Computed values

Al(CH3)2BrCl on the Al/Sc-terminated (111) surface of Al3Sc | rev-vdW-DF2 | d_min(Br–Sc), adsorbate Br to surface Sc 2.83 Å | d_min(Cl–Sc), adsorbate Cl to surface Sc 2.61 Å | Al-Br bond length of the adsorbed species 2.58 Å | Al-C bond length of the adsorbed species 1.95 Å | Al-Cl bond length of the adsorbed species 2.30 Å